Calculated properties

We ran r2SCAN on an In atom (neighbours O at 2.09, 2.14, 2.19, 2.19 and 2.64 Å; H at 1.85 Å; nearest metal In at 3.12 Å; 1.85 Å from the defect) at an O vacancy holding one H (charge +1; as H on metal; the missing O was bonded to 3 In; nearest metals In at 1.6 Å, In at 2.2 Å, In at 2.4 Å, In at 3.1 Å and In at 3.8 Å) in In2O3 with an amorphous structure (remark: not checked against measurements; a learned potential made the glass; includes a lasting rearrangement of the glass; without the cell's charged background, about 0.2 eV higher per unit of positive charge; with the core hole its sign may differ) and found that its initial-state In 1s binding-energy shift (relative to its element's mean in the defect-free film) is 0.41 eV and its initial-state In 1s binding-energy shift (relative to the same atom without the defect) is 0.24 eV. When an In atom (bonded to 6 O; 2.42 Å from the defect) at interstitial H (charge +1; as a hydroxyl; nearest metals In at 2.4 Å, In at 2.5 Å, In at 2.6 Å, Ga at 3.1 Å and In at 3.1 Å) in amorphous multicomponent oxide with In, Ga and Zn cations in a mole ratio of 3:1:1 is calculated with r2SCAN (remark: not checked against measurements; a learned potential made the glass; without the cell's charged background, about 0.2 eV higher per unit of positive charge; with the core hole its sign may differ), the initial-state In 1s binding-energy shift (relative to its element's mean in the defect-free film) is -0.12 eV and the initial-state In 1s binding-energy shift (relative to the same atom without the defect) is 0.29 eV. We ran r2SCAN on an In atom (bonded to 6 O; 3.39 Å from the defect) at an O vacancy (charge +2; the missing O was bonded to 2 In and 2 Ga; nearest metals Ga at 2.3 Å, In at 2.3 Å, Ga at 2.6 Å, In at 2.6 Å and In at 3.4 Å) in amorphous multicomponent oxide with In, Ga and Zn cations in a mole ratio of 4:2:3 (remark: not checked against measurements; a learned potential made the glass; without the cell's charged background, about 0.2 eV higher per unit of positive charge; with the core hole its sign may differ) and found that its initial-state In 1s binding-energy shift (relative to its element's mean in the defect-free film) is -0.07 eV and its initial-state In 1s binding-energy shift (relative to the same atom without the defect) is 0.24 eV. When an In atom (bonded to 5 O; 3.80 Å from the defect) at an O vacancy holding one H (charge +1; as H on metal; the missing O was bonded to 2 In, 1 Ga and 1 Zn; nearest metals Ga at 1.7 Å, In at 2.1 Å, In at 2.6 Å, Zn at 2.6 Å and Ga at 3.7 Å) in amorphous multicomponent oxide with In, Ga and Zn cations in a mole ratio of 1:3:2 is calculated with r2SCAN (remark: not checked against measurements; a learned potential made the glass; without the cell's charged background, about 0.2 eV higher per unit of positive charge; with the core hole its sign may differ), the initial-state In 1s binding-energy shift (relative to its element's mean in the defect-free film) is 0.07 eV and the initial-state In 1s binding-energy shift (relative to the same atom without the defect) is -0.01 eV. We ran r2SCAN on an In atom (bonded to 5 O; to 6 O without the defect; 2.27 Å from the defect) at an O vacancy holding one H (charge +1; as H on metal; the missing O was bonded to 4 In; nearest metals In at 1.9 Å, In at 2.3 Å, In at 2.3 Å, In at 2.4 Å and In at 3.8 Å) in amorphous multicomponent oxide with In, Ga and Zn cations in a mole ratio of 5:1:6 (remark: not checked against measurements; a learned potential made the glass; without the cell's charged background, about 0.2 eV higher per unit of positive charge; with the core hole its sign may differ) and found that its initial-state In 1s binding-energy shift (relative to its element's mean in the defect-free film) is 0.37 eV and its initial-state In 1s binding-energy shift (relative to the same atom without the defect) is 0.21 eV. When an In atom (bonded to 6 O; 3.54 Å from the defect) at an O vacancy holding two H (charge +2; as one H on metal and a hydroxyl; the missing O was bonded to 2 In and 2 Zn; nearest metals Zn at 2.0 Å, In at 2.1 Å, In at 2.6 Å, Zn at 3.0 Å and Zn at 3.0 Å) in amorphous In-Zn oxide (In:Zn = 1:2) is calculated with r2SCAN (remark: not checked against measurements; a learned potential made the glass; without the cell's charged background, about 0.2 eV higher per unit of positive charge; with the core hole its sign may differ), the initial-state In 1s binding-energy shift (relative to its element's mean in the defect-free film) is 0.27 eV and the initial-state In 1s binding-energy shift (relative to the same atom without the defect) is 0.00 eV. When an In atom (bonded to 6 O; 2.63 Å from the defect) at interstitial H (charge -1; as a hydroxyl; nearest metals Zn at 2.4 Å, Zn at 2.5 Å, Zn at 2.6 Å, In at 2.6 Å and Ga at 2.8 Å) in InGaZnO4 with an amorphous structure is calculated with r2SCAN (remark: not checked against measurements; a learned potential made the glass; it may ionize in a larger cell; metals trap two of the electrons, and in HSE06 such forms are almost never as stable as charge +1; without the cell's charged background, about 0.2 eV higher per unit of positive charge; with the core hole its sign may differ), the initial-state In 1s binding-energy shift (relative to its element's mean in the defect-free film) is 0.33 eV and the initial-state In 1s binding-energy shift (relative to the same atom without the defect) is 0.10 eV. We ran r2SCAN on an In atom (bonded to 5 O; 3.42 Å from the defect) at an O vacancy (charge +2; the missing O was bonded to 3 In and 1 Ga; nearest metals Ga at 1.9 Å, In at 2.3 Å, In at 2.5 Å, In at 2.5 Å and In at 3.4 Å) in amorphous In-Ga oxide (In:Ga = 3:1) (remark: not checked against measurements; a learned potential made the glass; includes a lasting rearrangement of the glass; without the cell's charged background, about 0.2 eV higher per unit of positive charge; with the core hole its sign may differ) and found that its initial-state In 1s binding-energy shift (relative to its element's mean in the defect-free film) is 0.06 eV and its initial-state In 1s binding-energy shift (relative to the same atom without the defect) is 0.28 eV. We ran r2SCAN on an In atom (bonded to 5 O; 2.46 Å from the defect) at interstitial H (charge -1; as a hydroxyl; nearest metals Zn at 2.3 Å, In at 2.5 Å, In at 2.8 Å, Zn at 2.8 Å and Ga at 3.1 Å) in amorphous In-Ga-Zn oxide (In:Ga:Zn = 1:1:2) (remark: not checked against measurements; a learned potential made the glass; it may ionize in a larger cell; metals trap two of the electrons, and in HSE06 such forms are almost never as stable as charge +1; includes a lasting rearrangement of the glass; without the cell's charged background, about 0.2 eV higher per unit of positive charge; with the core hole its sign may differ) and found that its initial-state In 1s binding-energy shift (relative to its element's mean in the defect-free film) is 0.32 eV and its initial-state In 1s binding-energy shift (relative to the same atom without the defect) is 0.24 eV. We ran r2SCAN on an In atom (bonded to 5 O; 3.13 Å from the defect) at interstitial H (charge -1; as a hydroxyl; nearest metals Zn at 2.3 Å, Ga at 2.5 Å, Ga at 2.5 Å, Zn at 2.6 Å and Zn at 2.8 Å) in amorphous In-Ga-Zn oxide (In:Ga:Zn = 2:1:2) (remark: not checked against measurements; a learned potential made the glass; metals trap two of the electrons, and in HSE06 such forms are almost never as stable as charge +1; without the cell's charged background, about 0.2 eV higher per unit of positive charge; with the core hole its sign may differ) and found that its initial-state In 1s binding-energy shift (relative to its element's mean in the defect-free film) is -0.41 eV and its initial-state In 1s binding-energy shift (relative to the same atom without the defect) is 0.10 eV. When an In atom (bonded to 5 O; to 6 O without the defect; 3.88 Å from the defect) at an O vacancy holding two H (charge 0; as two H on metals; the missing O was bonded to 3 In and 1 Zn; nearest metals In at 1.9 Å, In at 2.5 Å, In at 2.5 Å, Zn at 2.6 Å and In at 3.6 Å) in amorphous multicomponent oxide with In, Ga and Zn cations in a mole ratio of 5:1:3 is calculated with r2SCAN (remark: not checked against measurements; a learned potential made the glass; with the core hole its sign may differ), the initial-state In 1s binding-energy shift (relative to its element's mean in the defect-free film) is -0.37 eV and the initial-state In 1s binding-energy shift (relative to the same atom without the defect) is -0.41 eV. We ran r2SCAN on an In atom (bonded to 6 O; 3.90 Å from the defect) at interstitial H (charge -1; as H on metal; nearest metals In at 1.7 Å, In at 2.1 Å, In at 3.1 Å, Ga at 3.2 Å and Ga at 3.4 Å) in amorphous multicomponent oxide with In, Ga and Zn cations in a mole ratio of 4:1:1 (remark: not checked against measurements; a learned potential made the glass; usually not the lowest form at this charge; without the cell's charged background, about 0.2 eV higher per unit of positive charge; with the core hole its sign may differ) and found that its initial-state In 1s binding-energy shift (relative to its element's mean in the defect-free film) is -0.14 eV and its initial-state In 1s binding-energy shift (relative to the same atom without the defect) is -0.10 eV. When an In atom (bonded to 5 O; 2.56 Å from the defect) at interstitial H (charge -1; as a hydroxyl; nearest metals In at 2.5 Å, Zn at 2.5 Å, In at 2.6 Å, In at 2.6 Å and Zn at 2.7 Å) in amorphous multicomponent oxide with In, Ga and Zn cations in a mole ratio of 2:1:1 is calculated with r2SCAN (remark: not checked against measurements; a learned potential made the glass; metals trap two of the electrons, and in HSE06 such forms are almost never as stable as charge +1; without the cell's charged background, about 0.2 eV higher per unit of positive charge; with the core hole its sign may differ), the initial-state In 1s binding-energy shift (relative to its element's mean in the defect-free film) is -0.08 eV and the initial-state In 1s binding-energy shift (relative to the same atom without the defect) is -0.17 eV. When an In atom (bonded to 5 O and 1 H; to 6 O without the defect; 1.96 Å from the defect) at an O vacancy holding one H (charge +1; as H on metal; the missing O was bonded to 3 In and 1 Ga; nearest metals Ga at 1.9 Å, In at 2.2 Å, In at 2.5 Å, In at 2.8 Å and In at 3.2 Å) in amorphous In-Ga-O with In:Ga = 1:1 is calculated with r2SCAN (remark: not checked against measurements; a learned potential made the glass; without the cell's charged background, about 0.2 eV higher per unit of positive charge; with the core hole its sign may differ), the initial-state In 1s binding-energy shift (relative to its element's mean in the defect-free film) is 0.02 eV and the initial-state In 1s binding-energy shift (relative to the same atom without the defect) is 0.45 eV. We ran r2SCAN on an In atom (bonded to 5 O; 3.41 Å from the defect) at interstitial H (charge -1; as H on metal; nearest metals Ga at 1.7 Å, In at 1.9 Å, Zn at 2.2 Å, Ga at 3.0 Å and In at 3.4 Å) in amorphous multicomponent oxide with In, Ga and Zn cations in a mole ratio of 3:1:2 (remark: not checked against measurements; a learned potential made the glass; the structure isn't a minimum in HSE06; usually not the lowest form at this charge; without the cell's charged background, about 0.2 eV higher per unit of positive charge; with the core hole its sign may differ) and found that its initial-state In 1s binding-energy shift (relative to its element's mean in the defect-free film) is 0.18 eV and its initial-state In 1s binding-energy shift (relative to the same atom without the defect) is -0.01 eV. We ran r2SCAN on an In atom (bonded to 5 O and 1 H; to 5 O without the defect; 2.08 Å from the defect) at an O vacancy holding one H (charge +1; as H on metal; the missing O was bonded to 3 In and 1 Zn; nearest metals Zn at 1.8 Å, In at 2.1 Å, In at 2.3 Å, In at 2.6 Å and In at 3.4 Å) in amorphous In-Zn oxide (In:Zn = 2:1) (remark: not checked against measurements; a learned potential made the glass; without the cell's charged background, about 0.2 eV higher per unit of positive charge; with the core hole its sign may differ) and found that its initial-state In 1s binding-energy shift (relative to its element's mean in the defect-free film) is 0.12 eV and its initial-state In 1s binding-energy shift (relative to the same atom without the defect) is 0.19 eV. We ran r2SCAN on an In atom (bonded to 6 O; 3.74 Å from the defect) at an O vacancy holding two H (charge 0; as two H on metals; the missing O was bonded to 2 In, 1 Ga and 1 Zn; nearest metals Zn at 1.9 Å, Ga at 2.1 Å, In at 2.5 Å, In at 3.1 Å and In at 3.6 Å) in amorphous multicomponent oxide with In, Ga and Zn cations in a mole ratio of 3:2:1 (remark: not checked against measurements; a learned potential made the glass; with the core hole its sign may differ) and found that its initial-state In 1s binding-energy shift (relative to its element's mean in the defect-free film) is -0.53 eV and its initial-state In 1s binding-energy shift (relative to the same atom without the defect) is -0.20 eV. We ran r2SCAN on an In atom (bonded to 4 O; 3.11 Å from the defect) at an O vacancy (charge +2; the missing O was bonded to 3 In; nearest metals In at 2.3 Å, In at 2.3 Å, In at 2.5 Å, In at 3.1 Å and In at 3.2 Å) in amorphous multicomponent oxide with In, Ga and Zn cations in a mole ratio of 10:1:1 (remark: not checked against measurements; a learned potential made the glass; without the cell's charged background, about 0.2 eV higher per unit of positive charge; with the core hole its sign may differ) and found that its initial-state In 1s binding-energy shift (relative to its element's mean in the defect-free film) is 0.51 eV and its initial-state In 1s binding-energy shift (relative to the same atom without the defect) is -0.12 eV. When an In atom (bonded to 5 O and 1 H; to 6 O without the defect; 1.97 Å from the defect) at an O vacancy holding two H (charge +2; as one H on metal and a hydroxyl; the missing O was bonded to 1 In and 2 Ga; nearest metals Ga at 2.0 Å, In at 2.0 Å, Ga at 2.5 Å, Zn at 3.5 Å and Ga at 3.5 Å) in amorphous In-Ga-Zn oxide (In:Ga:Zn = 2:3:1) is calculated with r2SCAN (remark: not checked against measurements; a learned potential made the glass; without the cell's charged background, about 0.2 eV higher per unit of positive charge; with the core hole its sign may differ), the initial-state In 1s binding-energy shift (relative to its element's mean in the defect-free film) is 0.43 eV and the initial-state In 1s binding-energy shift (relative to the same atom without the defect) is 0.40 eV.